the gas-phase ligand-exchange reaction BCl3 + BH3 → BHCl2 + BH2Cl was studied in ωB97X-D3(BJ), where its r(B–H) for the bond formed in the first product equals 1.19 Å, its B-H Mayer BO (bond formed, product 1) equals 0.98 and its Hirshfeld charge of B in the first product equals 0.16 e.
Within r²SCAN, an O atom (bonded to 1 In, 1 Ga and 2 Zn; to 1 In, 1 Ga and 1 Zn without the defect; 3.80 Å from the defect) at interstitial H (charge +1; as a hydroxyl; nearest metals In at 2.6 Å, Zn at 2.6 Å, In at 2.6 Å, Ga at 2.7 Å and Zn at 2.9 Å) in amorphous phase of InGaZnO4 (3 K/ps quench) (remark: such values missed their lab check; a learned potential made the glass; includes a lasting rearrangement of the glass; the sign means little, as η is near 1) is found to have a C_Q(¹⁷O) of 2.34 MHz and an asymmetry η_Q of the quadrupole coupling tensor of 0.93.
A Zn atom (bonded to 4 O; to 5 O without the defect; 2.56 Å from the defect) at an O vacancy holding two H (charge +2; as one H on metal and a hydroxyl; the missing O was bonded to 3 In and 1 Zn; nearest metals In at 1.9 Å, In at 2.3 Å, Zn at 2.6 Å, In at 2.8 Å and In at 3.4 Å) in amorphous indium gallium zinc oxide with an atomic ratio of In:Ga:Zn = 10:1:1 was studied in LAK on r2SCAN geometries (remark: such values missed their lab check; a learned potential made the glass), where its ⁶⁷Zn quadrupolar coupling constant C_Q equals 38.9 MHz.
Within GGA-PBEsol, rhombohedral Ni4Ti3 (space group #148) (geometry optimized at the r²SCAN level) is found to have an average Fermi velocity of 2.17 ×10⁵ m/s.